According to PBEsol, Hf1 K2 Mg1 O4 (C2/m) (-2% uniaxial strain along [001]) has a computed energy band gap of 3.65 eV.